Calculated properties

[r2SCAN meta-GGA] Ni9ScMg2 [R-3m], cadmium incorporated on the magnesium sublattice, 1 of 6 replaced: density of states within about 0.4 eV of the Fermi level = 0.871 states/eV per atom, spin polarisation near the Fermi level = -43.13 %, net spin moment of the cell = 9.933 μB, largest spin moment on one atom = 0.464 μB
[HSE06 hybrid DFT] Cu3MoSe4 [P-43m], sulfur incorporated on the selenium sublattice, 1 of 16 replaced (remark: doubtful: the cells may be in different spin or electronic states, so their differences needn't come from the stated change): density of states within about 0.4 eV of the Fermi level = 0.522 states/eV per atom
[DFT (PBEsol)] Nb3Mo3PbSi [R3]: density of states within about 0.4 eV of the Fermi level = 0.483 states/eV per atom
[DFT (PBEsol)] Nb6CN5 [P-6m2], bismuth incorporated on the niobium sublattice (site 1 of 3), 1 of 24 replaced: density of states within about 0.4 eV of the Fermi level = 0.297 states/eV per atom